We ran r²SCAN on a Ga atom (bonded to 4 O; 2.43 Å from the defect) at interstitial H (charge +1; as a hydroxyl; nearest metals Ga at 2.4 Å, Ga at 2.4 Å, Ga at 2.4 Å, Ga at 2.5 Å and Ga at 2.9 Å) in amorphous gallium zinc oxide with an atomic Ga:Zn ratio of 5:1 (remark: not checked against measurements; a learned potential made the glass; without the cell's charged background, about 0.2 eV higher per unit of positive charge; with the core hole its sign may differ) and found that its Ga 1s binding energy shift in the initial-state approximation, relative to the Ga mean in the pristine film is 0.05 eV and its initial-state Ga 1s core-level binding energy shift relative to the same atom in the defect-free structure is 0.04 eV.

When a Ga atom (bonded to 4 O; 3.66 Å from the defect) at an O vacancy (charge +2; the missing O was bonded to 3 Ga; nearest metals Ga at 1.6 Å, Ga at 2.4 Å, Ga at 3.1 Å, In at 3.3 Å and Ga at 3.6 Å) in amorphous In-Ga oxide (In:Ga = 1:5) is calculated with r²SCAN (remark: not checked against measurements; a learned potential made the glass; includes a lasting rearrangement of the glass; without the cell's charged background, about 0.2 eV higher per unit of positive charge; with the core hole its sign may differ), the Ga 1s binding energy shift in the initial-state approximation, relative to the Ga mean in the pristine film is 0.32 eV and the initial-state Ga 1s core-level binding energy shift relative to the same atom in the defect-free structure is -0.08 eV.